DFT results

With r2SCAN, we obtain for an O vacancy in monoclinic HfO2 [P21/c, #14] (in its lowest form at each charge) (remark: not checked against measurements) a minimum principal component of the elastic dipole tensor for q = 0 (positive = expansive) of -2.7 eV, a P2 (q = 0), elastic dipole tensor eigenvalue with P1 ≤ P2 ≤ P3 (positive for expansion) of -1.3 eV and an elastic dipole tensor, max. principal value (q = 0, > 0 for expansion) of -1.1 eV.
With r2SCAN, we obtain for interstitial Al in α-Al2O3 [R-3c] (in its lowest form at each charge) (remark: not checked against measurements) a minimum eigenvalue of the elastic dipole tensor P(q = +1), electron chemical potential at the VBM (positive for a defect that expands the host) of 29.3 eV, an elastic dipole tensor, middle principal component, q = +1, EF at VBM, positive if the defect expands the lattice of 29.3 eV and an elastic dipole tensor, max. principal value (q = +1, EF at VBM, > 0 for expansion) of 44.5 eV.